DFT results

* orthorhombic CuPdRhZr (Pmmm, No. 47), in the ZrRhPdAu lattice: DFT (LDA) calculated band gap 0.00 eV
* orthorhombic strontium peroxide (Cmcm, No. 63), -3% [100] uniaxial strain, lateral dimensions fixed: B3LYP calculated band gap 4.78 eV
* SiSn (P3m1), +2.4% biaxial strain in the (10-10) plane, other dimensions held: DFT-HSE06 calculated band gap 0.00 eV
* monoclinic Ag3CdPt6 (Pm, No. 6), (010)-plane biaxial strain: +2.25%: DFT-PBEsol calculated band gap 0.00 eV
* monoclinic InAlY2O6 (Cm, No. 8), -3% biaxial strain parallel to (100), zero out-of-plane strain: DFT-HSE06 calculated band gap 4.73 eV
* tetragonal Al2Co2LaB (P4/mmm, No. 123): DFT-HSE06 calculated band gap 0.00 eV
* Sc3GaAlN5 (R3m), -3% uniaxial strain along [0001]: DFT-HSE06 calculated band gap 3.71 eV
* rhombohedral Rh3CoO8 (R-3m, No. 166): HSE03 calculated band gap 0.00 eV
* monoclinic LuYLi6As4 (C2/m, No. 12), (100)-plane biaxial strain: +1%: DFT-HSE06 calculated band gap 0.65 eV
* tetragonal RhCuMo2 (I4/mmm, No. 139): LDA (VWN) calculated band gap 0.00 eV
* orthorhombic AlB2As2Sb (Imm2, No. 44), in the GaB2As2Sb lattice: DFT-HSE06 calculated band gap 0.00 eV
* orthorhombic Al3Pt (Pmmn, No. 59): DFT-HSE06 calculated band gap 0.00 eV